## Mg at the coincidence interface of Ir(111) with bcc Ta(110), one solute atom per 0.77 nm², matched at 6:5 surface cells, rotated by 19.5°, Ta strained by 0.8% and -1.3%
DFT (PBEsol) results
remark: not checked against measurements; an idealized interface, with no sites tried inside the Ta
segregation energy at the most stable site, relative to a substitutional site in bulk Ir (negative = favorable segregation): -0.12 eV

## NiSi2 (nickel disilicide), open step edge parallel to [11-2] between (111) terraces, fluorite structure, unreconstructed, full Si-Ni-Si trilayer termination, single-layer step on vicinal (597), terrace width 13.3 Å, second most stable edge in PBEsol at midpoint chemical potentials, lowest-coordinated edge atom 5-fold Si, 1 excess Si per period relative to bulk and terraces
r2SCAN+rVV10 on rescaled PBEsol geometries results
remark: this method missed its lab check
step formation energy per period at chemical potentials midway between the elemental limits: 1259 meV
step formation energy β per unit length (chemical potentials halfway between the elemental limits): 191.2 meV/Å
step energy per repeat unit under Ni-rich conditions (Δμ_Ni = 0 relative to elemental Ni): 1531 meV
step energy per repeat unit under Si-rich conditions (Δμ_Si = 0 relative to elemental Si): 988 meV

## O-covered Ru(10-10) surface, O coverage of 14.4 atoms/nm²
RPBE on rescaled rev-vdW-DF2 geometries results
remark: the same calculation in rev-vdW-DF2 missed its lab check on pure metals; metastable, as a structure with a displaced host atom lies lower
mean adsorption energy per O atom, O taken from gaseous H2O minus H2, negative if exothermic: 0.68 eV

## non-crystalline SiOₓ of composition x = 1.75 (Si40O70 cell), reaction Si-Si + HCl → Si-Cl + H-Si of one molecule with one Si-Si bond, at one 2.35 Å bond selected for low transition-state energy, attacked Si coordinated by 3 O and 1 Si, leaving Si by 3 O and 1 Si, its other bonds at 105°, 112° and 116° to the breaking bond
r2SCAN+rVV10 results
remark: not checked against measurements; the glass is a bond-switching model
relative energy ΔE of the reactant complex (free gas + empty glass = 0): -0.49 eV

## N on Si's site near the interface of pseudomorphic Si0.75Ge0.25 on Si(001), 2.4 Å into the Si from interface 1, at a site bonded to 4 Si
TASK results
remark: one site in one model; the same calculation in HSE06 missed its lab check
U_eff = E(q+1) + E(q−1) − 2E(q) at q = 0: 0.67 eV

## rutile SnO2 in P42/mnm, Nb on Sn's site next to Zn on Sn's site, charge 0, spin 1/2, about Cs symmetry, nucleus: Sn with 6 O at 2.05 to 2.07 Å, 4.8 Å from the atom with the most spin, mean of 2 alike
HSE06 hybrid DFT results
remark: the isotropic part lacks core polarization
A(¹¹⁹Sn) principal value (smallest in magnitude): 10.7 MHz
¹¹⁹Sn HFC tensor principal value (second largest in magnitude): 13.1 MHz
A(¹¹⁹Sn) principal value (largest in magnitude): 13.2 MHz

## a Si vacancy with added H near the interface of HfO2/SiO2 on Si(001), 3.0 Å into the Si from interface 1, the upper (001) face of Si against SiO2
HISS results
remark: one site in one model; the same calculation in HSE06 missed its lab check
E(+1/0) − E_V, with E_V of Si: 0.26 eV
E(0/-1) − E_V, with E_V of Si: 1.12 eV

## bare W(110) following nitrogen adsorption, 1.2 × 10¹⁴ cm⁻² N added, removal of one surface atom as W(g), simulation cell with a 0.85 nm² cross-section parallel to the surface
rev-vdW-DF2//r2SCAN+rVV10 results
remark: not checked against measurements; an upper bound
energy cost of removal at the easiest site found, with any ligands abstracted from the surface: 9.82 eV

## In-Ga-Zn oxide (amorphous, 5:1:6 metal atomic ratio), O atom (bonded to 2 In and 2 Zn; 3.45 Å from the defect) at an O vacancy (charge +2; the missing O was bonded to 2 In and 2 Zn; nearest metals In at 2.2 Å, Zn at 2.5 Å, Zn at 2.5 Å, Zn at 2.9 Å and Zn at 3.2 Å)
LAK on r2SCAN geometries results
remark: such values missed their lab check; a learned potential made the glass; includes a lasting rearrangement of the glass
NQCC C_Q for ¹⁷O: 1.81 MHz

## cubic zinc sulfide, chromium at the zinc position (Cr(Zn)), μ_tot(q = +1) = 3 μB, μ_tot(q = 0) = 4 μB
DD-r2SCAN results
(+/0) charge transition level above the VBM: 1.08 eV
(+/0) charge transition level below the CBM: 2.86 eV
observed: ZnS (phase not stated): defect level above the valence band 1 eV (for Cr, donor (0/+), substitutional on cation site)

## 3C-silicon carbide, manganese at the silicon position (Mn(Si)), 3C polytype, charge -2, spin 5/2, about Td symmetry, nucleus: C with 4 Si at 1.88 to 1.89 Å, 5.66 Å from the atom with the most spin, mean of 4 alike
r2SCAN on HSE06 geometries results
net spin within the atom's Voronoi cell: 0.002 electrons

## P substituting for In near the interface of Al2O3 with In-terminated InP(001), d = 0.4 Å from interface 1 on the InP side, upper InP (001) face with cation termination contacting Al2O3, 3×O + 2×P coordination
HSE06 hybrid DFT results
remark: one site in one model; one charge is only metastable; includes a wider rearrangement of the stack; this method missed its lab check
ε(+2/+1) − E_VBM, InP: 1.74 eV
(+2/+1) charge transition level below the CBM of InP: -0.42 eV
trap energy E_T − E_V for the +2/+1 transition, with respect to the a-Al2O3 valence band: 3.46 eV
E_CBM(a-Al2O3) − ε(+2/+1): 1.98 eV

## Ga2Al-coordinated Se replacing an N dangling-bond atom near the SiO2/Al0.25Ga0.75N interface on the polar faces of Al0.25Ga0.75N, interface 2 (SiO2 on N-polar Al0.25Ga0.75N(000-1)), 1.1 Å into the Al0.25Ga0.75N
HISS results
remark: one site in one model; not checked against measurements
passivation reaction energy (negative if exothermic) exchanging atoms with trigonal Se and N2 molecules (Fermi level at mid-gap of Al0.25Ga0.75N): -0.74 eV

## amorphous SiO2 with 2.1 OSiMe3 and 2.1 OH per nm², etch step (*O)3Si(OH) + HF(g) + H2O(g) → (*O)2SiF(OH) + *OH + H2O(g) (HF breaking the Si-O back bond, with H2O as the proton's relay), at the Si that starts bonded to O at 1.60, O at 1.61, O at 1.62 and O at 1.65 Å, whose 1.61 Å bond breaks, 1.45 nm² cell
r2SCAN+rVV10 results
remark: this method missed its lab check on barriers; a higher saddle may lie on the way; a lower path may exist; one patch of a glass that a learned potential made; one site of one small amorphous model; the product is barely a minimum
activation energy of the reverse reaction starting from the adsorbed products: 0.03 eV

## the reaction CH3CH(CH3)OH* → CH3CH(CH2)OH* + H* on Ir(111) precovered with 1.9 (EtCp) per nm², 1.61 nm² cell
harmonic transition-state theory on rev-vdW-DF2 results
remark: this method missed its lab check on clean surfaces' barriers; may be too fast, as any rise to the separated fragments isn't counted
log10 of the forward rate coefficient in s⁻¹ at 200 °C: 4.2
log10 of the forward rate coefficient in s⁻¹ at 300 °C: 5.5
log10 of the forward rate coefficient in s⁻¹ at 400 °C: 6.5

## C-type yttrium oxide, oxygen self-interstitial (O(i)), μ_tot(q = +2) = 0 μB, μ_tot(q = +1) = 1 μB
HISS results
remark: the carrier changes its orbital on the way; one vibration describes it poorly; the host also self-traps holes; such barriers missed their lab check, and real ones can be far lower
classical hole trapping barrier from configuration-coordinate potential energy curves, defect charge +1 before capture: 1.83 eV

## cubic BAs in F-43m, C on As's site next to a vacancy of B, charge 0, C3v symmetry, local vibrational mode: the highest of 5, 2-fold degenerate
r2SCAN meta-GGA results
remark: a nearby empty level may soften the modes too much; another spin is lower in r2SCAN
harm. freq.: 883 1/cm
vibrational wavenumber in the harmonic approximation using a cell with 64 sites and a single k point: 905 1/cm
harmonic frequency with ¹³C substituted for ¹²C at the defect C atom: 863 1/cm

## La_i in amorphous La2Si2O7, E_F = E_g/2 above the VBM
r2SCAN+rVV10 on r2SCAN geometries results
remark: not checked against measurements; a learned potential made the glass
preferred charge state: 3 e

## Zn-substituted polar orthorhombic Hf0.5Zr0.5O2 with Zn on 3.12% of cation sites and 1.56% of the O sites vacant to compensate it, (001)-oriented film at -2% epitaxial strain, biaxial, one Zr16Hf15ZnO63 special quasirandom structure, uniform switching through the Pbcm phase, oxygen ions passing through the cation planes
r2SCAN meta-GGA results
remark: not checked against measurements
energy barrier to polarisation reversal, ΔE_b: 136.4 meV per formula unit
E_reversed − E_initial (dopants fixed in place): 1.0 meV per formula unit
spontaneous polarization P_s (half the switched charge along c): 65.6 μC cm⁻²

## protonolysis reaction GeCl4(g) + PH3(g) → GeCl3PH2(g) + HCl(g)
PW6B95-D3(BJ)//ωB97X-D3(BJ) results
enthalpy of reaction at 298 K: 25.1 kJ/mol

## baddeleyite-type hafnium oxide, lanthanum at the hafnium position next to carbon at the oxygen position (La(Hf)–C(O)), charge +2, spin 1/2, on the O site with 3 Hf at a mean 2.08 Å, about C1 symmetry, nucleus: C with 2 O at 1.40 to 1.42 Å and 2 Hf at 2.37 to 2.47 Å, part of the defect and with the most spin
DD-PBE0 on HSE06 geometries results
isotropic ¹³C hyperfine coupling constant: 99.9 MHz
dipolar ¹³C hyperfine coupling constant T (A∥ = a_iso + 2T): 67.1 MHz
net spin within the atom's Voronoi cell: 0.620 electrons

## gaseous GeOCl2, name: dichlorooxogermanium
binary-encounter-Bethe (BEB) theory on G0W0 levels//ωB97X-D3(BJ) results
remark: not checked against measurements
total EI cross section (12 eV): 0.0914 Å²
total EI cross section (15 eV): 1.10 Å²
total EI cross section (20 eV): 3.71 Å²
total EI cross section (30 eV): 7.28 Å²
total EI cross section (50 eV): 10.3 Å²
total EI cross section (70 eV): 10.9 Å²

## HfO2/SiO2 on Si0.75Ge0.25(001) strained to Si, Si atom (bonded to 1 F at 1.60 Å, 1 O at 1.65 Å, 1 Si at 2.31 Å and 1 Ge at 2.33 Å; bonded to the added F; 0.7 Å into the Si0.75Ge0.25 from the Si0.75Ge0.25/SiO2 interface at the channel's upper face) at a Si dangling bond (backed by one Ge, one O and one Si) with added F (charge 0; 0.2 Å into the Si0.75Ge0.25 from the Si0.75Ge0.25/SiO2 interface at the channel's upper face) in a stack
r2SCAN ΔSCF on HSE06 geometries results
remark: atoms' shifts narrowly missed their lab check; one small model of the interface; the alloy is an ordered stand-in; the frozen core made Si's shifts 12% too large in test molecules
Si 2p core-level shift relative to the mean binding energy inside defect-free Si0.75Ge0.25: 1.92 eV

## a free-standing (101) film of 6 cation layers cut from anatase (I41/amd) TiO2, 2×1 cell, bare, doped with 2 Y for Ti and 1 O vacancy per 39 Å² cell, dopants in the outermost cation layer
one-shot HSE06 on r2SCAN+rVV10 orbitals and geometries results
remark: not checked against measurements; one-shot gaps come out too wide in this compound; the k-mesh can miss a band edge
electron affinity E_ea of the film face nearer the dopant atoms: 2.97 eV
depth of the conduction band minimum below the vacuum level of the far face: 4.24 eV
calculated band-gap energy (counting any surface states): 4.2 eV

## AlN(10-10) with one OH on each top Al and one H on each top N, recoil ejection of NH from the surface, recoil group: whole NH, direction: outward normal, N-Al bonds to surface: 3, depth of group's N below highest atom: 2.25 Å, cell: 0.93 nm², temperature: 0 K
RPBE on r2SCAN geometries results
remark: not checked against measurements
neutral NH removal energy at frozen geometry: 7.12 eV

## amorphous Ga-Zn oxide (Ga:Zn = 5:1), Ga atom (neighbours O at 1.82, 1.86, 1.90 and 1.94 Å; nearest metal Ga at 2.94 Å; 2.2 Å from the defect) at an O vacancy (charge +2; the missing O was bonded to 3 Ga; nearest metals Ga at 2.2 Å, Ga at 2.3 Å, Ga at 2.4 Å, Ga at 2.9 Å and Ga at 3.3 Å)
HSE06 on r2SCAN geometries results
remark: such values missed their lab check; a learned potential made the glass
⁷¹Ga NMR quadrupolar coupling parameter C_Q: -24.6 MHz
electric field gradient asymmetry parameter: 0.24

## cubic BN (boron nitride) in F-43m, B-site C at a perfect (undissociated) screw dislocation, Burgers vector 1/2⟨110⟩, line along ⟨110⟩, lowest-energy core found, one defect per 10.2 Å of dislocation line
r2SCAN meta-GGA results
remark: this method missed its lab check in Si
defect–dislocation binding energy at midgap E_F, q = -1 at the core and q = +1 in the bulk, positive for attraction: 1.45 eV
defect–dislocation interaction energy at defect charge q = +1, with attraction counted as positive: 0.90 eV
defect–dislocation interaction energy at defect charge q = 0, with attraction counted as positive: 3.22 eV
defect–dislocation interaction energy at defect charge q = -1, with attraction counted as positive: 5.51 eV

## Ta-site Nb in amorphous TaC, average over sites
r2SCAN meta-GGA results
remark: a learned potential made the glass
q_Bader(Nb): 1.38 e
atoms-in-molecules (AIM) volume of Nb: 13.6 Å^3
atomic magnetic moment of Nb: 0 Bohr magnetons
distance between Nb and the closest atom: 2.19 angstrom

## β-ZrF4 (-111) facet, ligand transfer F* + GaCl3 → Cl* + GaFCl2, which hands Cl to a top Zr atom (originally bonded to 6 F), simulation cell with a 1.80 nm² cross-section parallel to the surface
RPBE//r2SCAN+rVV10 results
remark: r2SCAN+rVV10 missed its lab check on barriers; a higher saddle may lie on the way; a lower path may exist; the barrier may be largely the molecule's release from another site
activation barrier relative to the adsorbed state: 0.46 eV
energy of the transition state relative to the isolated reactants: 0.87 eV
activation energy of the reverse reaction, measured from the adsorbed products: 0.23 eV
effective barrier including desorption, defined as the largest rise from any state to a later state: 0.87 eV

## amorphous indium-gallium oxide (1:5 In:Ga), metal with a share of the trapped electrons at interstitial H (charge -1; with two electrons trapped on metals)
LAK on r2SCAN geometries results
remark: such values missed their lab check, which had only other elements; a learned potential made the glass; some sites may ionize in a larger cell; most sites include a lasting rearrangement of the glass; most sites are probably less stable than at charge +1
¹¹⁵In NMR quadrupolar coupling magnitude abs(C_Q), averaged over 23 In sites: 337 MHz
lower end of the range of ¹¹⁵In C_Q magnitudes at 23 indium sites: 189 MHz
upper end of the range of ¹¹⁵In C_Q magnitudes at 23 indium sites: 488 MHz
1σ scatter of absolute ¹¹⁵In C_Q values over 23 sites occupied by In: 68 MHz
3-site mean of the magnitude of C_Q = eQV_zz/h for In-115 bound to 3 O: 343 MHz
16-site mean of the magnitude of C_Q = eQV_zz/h for In-115 bound to 4 O: 350 MHz

## Si(100)-(2×1) passivated with one Cl per dimer atom (two per dimer), etch step (*Si)2(*SiCl)SiCl + Cl(g) → (*Si)2SiCl2 + *SiCl• (Cl• breaking the Si-Si dimer bond; biaxially strained by -2%), simulation cell with a 1.14 nm² cross-section parallel to the surface
rev-vdW-DF2//r2SCAN+rVV10 results
remark: not checked against measurements; without the halogen atom's spin-orbit coupling
ΔE_ads before reaction (negative if bound): -0.42 eV
energy of the product relative to the separated reactants: -1.36 eV

## In-Ga-Zn oxide (amorphous, 1:1:2 metal atomic ratio), Zn atom (bonded to 4 O at 1.90 to 2.05 Å) (the lower in coupling of 2 such), pristine structure from quench run 7
LAK on r2SCAN geometries results
remark: such values missed their lab check; a learned potential made the glass
nuclear quadrupole coupling constant C_Q of ⁶⁷Zn: -22.0 MHz